With r2SCAN meta-GGA, we obtain for a (100)-oriented monoclinic AsBaPt₂Sb surface in P2₁/m, no. 11 (9.4 Å film) a surface energy per unit area of 0.7 J/m2. With rigid-ion Morse (force field), we obtain for a (001)-oriented orthorhombic dilithium oxide surface in Pnma, no. 62 (8.7 Å film) a surface energy per unit area of 0.8 J/m2. With HSE06 hybrid DFT, we obtain for a (100)-oriented orthorhombic InPRh₂ surface in Pmmn, no. 59 (7.1 Å film) (remark: doubtful: it includes the strain energy of another functional's geometry) a surface energy per unit area of 1.4 J/m2. Calculations on a (112̄0)-oriented rhombohedral Al₅AsPSb₃ surface in R3m, no. 160 (4.2 Å film) with HSE06 hybrid DFT yield a surface energy per unit area of 0.5 J/m2. Calculations on a (101)-oriented MoSi2-type AlAu₂ surface (9.3 Å film) with HISS (remark: doubtful: it includes the strain energy of another functional's geometry) yield a surface energy per unit area of 1.3 J/m2. Calculations on a (0001)-oriented hexagonal tin dibromide surface in P6₃/m, no. 176 (8.8 Å film) with DFT-LDA (remark: doubtful: it includes the strain energy of another functional's geometry) yield a surface energy per unit area of 0.2 J/m2. With r2SCAN+D3(BJ), we obtain for a (100)-oriented tetragonal AcOPZn surface in P4/nmm, no. 129 (18.3 Å film) (remark: doubtful: it includes the strain energy of another functional's geometry) a surface energy per unit area of 1.1 J/m2. Calculations on a (112̄0)-oriented trigonal Na₂O₂Sr surface in P3̄m1, no. 164 (5.6 Å film) with r2SCAN+D3(BJ)-ATM yield a surface energy per unit area of 1.1 J/m2. Calculations on a (100)-oriented tetragonal CoMo₂Ni surface in I4/mmm, no. 139 (7.4 Å film) with SevenNet-0 (machine-learned potential) yield a surface energy per unit area of 2.4 J/m2. Calculations on a (112̄0)-oriented hexagonal AsHfPZr surface in P6̄m2, no. 187 (7.4 Å film) with r2SCAN meta-GGA yield a surface energy per unit area of 1.7 J/m2. With DFT (PBEsol), we obtain for a (001)-oriented orthorhombic plutonium surface in Fddd, no. 70 (10.5 Å film) a surface energy per unit area of 2.8 J/m2. With DFT (PBEsol), we obtain for a (110)-oriented tetragonal Ir₄Nb₃Zn surface in P4/mmm, no. 123 (10.1 Å film) a surface energy per unit area of 2.8 J/m2.